At the r2SCAN+rVV10 level, the corundum-structured Al2O3(0001)/Bi(0001) interface shows an interfacial spacing d of 2.57 Å.
According to r2SCAN+rVV10, AlSb(110) on AgInSe2(101) has a work of separation (WoS) of 0.72 J m⁻², a shortest film–substrate distance of 2.45 Å and an interfacial dipole of -0.41 eV.
According to r2SCAN meta-GGA, Sc in place of Ga or In at the interface of In0.5Ga0.5P on GaAs(001) (1.56×10¹⁴ per cm²) has an E_rel (Ga site, GaAs interior, main interface site = 0) of 0.37 eV, an energy on the Ga site in the eighth atomic layer of GaAs relative to the main interface site of 0.36 eV, a relative energy for Ga-site substitution in the fourth GaAs atomic layer (main interface site = 0) of 0.33 eV, a solute energy relative to the main interface site (substituted for Ga, second atomic layer on the GaAs side) of 0.26 eV, an energy of the In-site substitutional defect in the first atomic layer on the In0.5Ga0.5P side, relative to the primary interface site of 0.18 eV and an energy of the Ga-site substitutional defect in the first atomic layer on the In0.5Ga0.5P side, relative to the primary interface site of 0.00 eV.
According to r2SCAN with hybrid band edges, a-Sc0.9Y0.1O1.5/4H-SiC (remark: a learned potential made the glass; this method failed a lab check: barrier for electrons) has a conduction band discontinuity (Sc0.9Y0.1O1.5 minus 4H-SiC) of 0.543 eV.
At the r2SCAN with hybrid band edges level, a-Be0.7La0.3O1.15/GaN (remark: a learned potential made the glass) shows a valence band discontinuity (barrier for holes from GaN into Be0.7La0.3O1.15) of 1.317 eV.
At the r2SCAN+rVV10 with HSE06 band edges level, Mo(110) on CeO2(110) (fluorite structure) shows an n-SBH of 0.54 eV.
According to r2SCAN+rVV10, the Y2SiO5(001)/In(101) interface has an interfacial spacing d of 2.35 Å.
At the HSE06 + spin-orbit coupling level, the Zn0.8125Mg0.1875Se/GaAs heterojunction (substrate: GaAs(110)) (remark: this method failed a lab check: barrier for electrons) shows a conduction band lineup (GaAs measured from Zn0.8125Mg0.1875Se) of -0.106 eV.
At the r2SCAN meta-GGA level, the InGaAs2(001)/TaSi2 interface shows an interfacial energy γ of 1.44 J m⁻².
According to r2SCAN+rVV10, P63/mmc Ti3AlC2(0001) on P63/mmc V2AlC(0001) has a work of separation (WoS) of 4.79 J m⁻², a shortest film–substrate distance of 2.56 Å and a contact potential across the interface of -0.04 eV.
At the r2SCAN+rVV10 with HSE06 band edges level, the Sn-ended SrSnO3(010)/Hf(0001) interface (remark: the interface didn't stay intact) shows an n-SBH of -0.10 eV.
According to HSE06 + spin-orbit coupling, the GaAs/In0.625Al0.375P heterojunction (substrate: GaAs(001)) has a conduction band lineup (In0.625Al0.375P measured from GaAs) of 0.282 eV, a valence band lineup (GaAs measured from In0.625Al0.375P) of 0.599 eV, a computed bandgap of GaAs of 1.304 eV and a computed bandgap of In0.625Al0.375P of 2.185 eV.